Compound & Space group & Case & Functional & Volume per atom [Å³ per atom] \\
\hline
GaBNP & P3m1 & -3% biaxial strain in the (10-10) plane & vdW-DF-cx & 11.4 \\